First-principles data

Formula; Space group; Theory; Lead of the best altermagnetic order over the best other [meV per magnetic atom]
monoclinic Cu2PtO4; C2/m; r2SCAN+U; -0.6
cubic Y2Tc2O7; Fd-3m; r2SCAN; -6.0
monoclinic CrVSiO4F; C2/c; r2SCAN; -25.3
tetragonal MoFe2Ga4; I4/mmm; r2SCAN; -25.0